First-principles data

Formula	Space group	Case	experimental value	Theory	Result
D019 Ti₃Al (101̄0) surface	-	19.7-Å-thick slab	bulk Ti3Al (P63/mmc): band gap 0 eV (metallic, no gap)	hybrid DFT (HSE06)	computed energy gap 0.0 eV
YAgS₂ (112̄0) surface	P3m1, no. 156	4.0-Å-thick slab	-	DFT (PBEsol)	surface energy 0.5 J/m²
GeTe	P212121	sheet, 2 layers	bulk GeTe (R3m): optical gap 0.5 eV	HSE03	computed energy gap 1.1 eV
FePd₆In	P4/mmm, no. 123	nickel-on-iron substitution, 1 in every 4 substituted	-	PET-OMat-S (machine-learned potential)	substitution energy 0.6 eV